DFT results

CoPtGeSi in Pmc21 | r²SCAN+rVV10 (remark: doubtful: it includes the strain energy of another functional's geometry) | heat of formation -0.45 eV atom⁻¹
trigonal AsGa3Sb2 in P3m1, trigonal | DFT (PBE) (remark: doubtful: it includes the strain energy of another functional's geometry) | heat of formation -0.19 eV atom⁻¹
V4MoWO16 in C2 | r2SCAN meta-GGA | heat of formation -2.35 eV atom⁻¹
rhombohedral aluminum monoxycarbide in R3m, rhombohedral | DFT (PBEsol) | heat of formation -1.10 eV atom⁻¹
rhombohedral Al8As3Bi4P in R3m, rhombohedral | PET-MAD-S 1.6 (machine-learned potential) | heat of formation -0.23 eV atom⁻¹
rhombohedral indium monotelluride in R3m, rhombohedral, free-standing 2D crystal, 1-layer-thick film | SevenNet-0+D3(BJ) (machine-learned potential) | heat of formation -0.19 eV atom⁻¹
orthorhombic MoW in Cmmm, orthorhombic | DFT (PBE) | heat of formation 0.00 eV atom⁻¹
monoclinic NiRuSi2 in P21, monoclinic | MACE-MPA-0+D3(BJ) (machine-learned potential) | heat of formation -0.68 eV atom⁻¹